When vanadium substituting for silicon in ZrSiO₄ (zirconium silicate) in I4₁/amd is calculated with r²SCAN, the shortest V–O separation, defect charge -2 is 1.87 angstrom and the distance of the V atom from the lattice site, charge -2 is 0.01 angstrom.